Computed values

a regular Zn-O bond near the interface of amorphous SiO2 on amorphous InGaZnO4 (model 2), 0.1 Å into the amorphous SiO2 from interface 1, total charge 0, reaction: Zn-O + H2O → Zn-OH + H-O
functional: RPBE
remark: one path at one site in one model; the start is hardly a minimum; not checked against measurements
ΔE_rxn: -0.72 eV

near-interface Si dangling bond with three Si back-bonds at SiO2/Si(001), 0.7 Å into the Si from interface 2, total charge 0, reaction: Si• + H2 → Si-H + H
functional: RPBE
remark: one path at one site in one model; the released atom ends up bonded, not free; an end point may not be fully relaxed; the same calculation in HSE06 missed its lab check
ΔE_rxn: 0.24 eV

C DB with three Si nearest neighbours near the interface of SiO2/4H-SiC, polar faces, 0.8 Å into the 4H-SiC from interface 2, the C face, (000-1), of 4H-SiC against SiO2, total charge 0, reaction: among the atoms of C• + HCl, a step that breaks Cl-H and forms Si-Cl and O-H
functional: r2SCAN meta-GGA
remark: one path at one site in one model; not checked against measurements
ΔE_rxn: 1.30 eV

N dangling bond (backed by three Ga) near the interface of Al2O3 on GaN(0001), 1.1 Å into the GaN from interface 2, the N face, (000-1), of GaN against Al2O3, total charge 0, reaction: among the atoms of N• + H2, a step that breaks N-H and forms N-H
functional: LC-ωPBE
remark: one path at one site in one model; the dangling bond's spin starts on another atom; not checked against measurements
ΔE_rxn: 0.00 eV

regular Al-O bond near the interface of Al2O3 on cation-terminated In0.5Ga0.5As(001), 1.3 Å into the amorphous Al2O3 from interface 1, the upper cation-terminated (001) face of In0.5Ga0.5As against Al2O3, total charge 0, reaction: among the atoms of Al-O + H2, a step that breaks Ga-O, O-Al, O-Al and H-H and forms Ga-H, In-O and O-H
functional: r2SCAN meta-GGA
remark: one path at one site in one model; the start differs between HSE06 and r2SCAN; not checked against measurements
ΔE_rxn: 0.85 eV

Si dangling bond back-bonded to three N atoms near the interface of Si3N4 on the polar faces of GaN, 5.1 Å into the amorphous Si3N4 from interface 2, the N face, (000-1), of GaN against Si3N4, total charge 0, reaction: Si-H + H′2 → Si-H′ + HH′
functional: HSE06 hybrid DFT
remark: one path at one site in one model; not checked against measurements
ΔE_rxn: 0.00 eV

Si dangling bond back-bonded to two Si and one O near the interface of the HfO2/SiO2/Si(001) stack, 0.6 Å into the Si from interface 1, the upper (001) face of Si against SiO2, total charge -1, reaction: Si-H + H in a bond of the channel → bare Si + H2
functional: r2SCAN meta-GGA
remark: one path at one site in one model; the bonds that change differ from those named; an end point may not be fully relaxed; the same calculation in HSE06 missed its lab check
ΔE_rxn: -1.14 eV